rev-vdW-DF2 gives subsurface interstitial N under the Co/Si-terminated CoSi(100) surface (the most weakly bound atom of an adsorbed layer of 5.1 N atoms/nm² (4 per cell), with the others left on the surface, most stable site up to 2.15 Å deep) (remark: this method missed its lab check on pure metals; magnetic, but relaxed without spin; reference state: metastable, as a structure with two adatoms bonded lies lower) a ΔE relative to on-surface N of 0.24 eV.